amorphous InGaZnO4 of low density (4.75 g/cm³), O atom (bonded to 1 In and 2 Ga at 1.84 to 2.42 Å), defect-free, quenched sample 1; r2SCAN with semicore states (remark: such values missed their lab check; a learned potential made the glass); quadrupole coupling C_Q of ¹⁷O: 4.90 MHz